Calculated properties

We ran transition-state theory on optB88-vdW//r2SCAN+rVV10 (no better than guessing on published processes) on the initial uptake of (ethylcyclopentadienyl)(pyrrolyl)ruthenium with no inhibitor on W(110) (clean) vs. a-SiO2 (4.1 OH nm⁻²) (precursor at 10 Pa) (remark: r2SCAN+rVV10 missed its lab check on sticking probabilities; first steps on ideal surfaces, not a film's selectivity; one patch of a glass that a learned potential made; the limits are for a further step that takes 1 s or no time; the slab has a lower form; this approach missed its lab check on selectivity; uptake on SiO2 is rough; uptake on W(110) may be too high) and found that its lower limit of log10 of the uptake rate on W(110) over that on SiO2 (250 °C) is 0.0 and its upper limit of log10 of the uptake rate on W(110) over that on SiO2 (250 °C) is 2.4.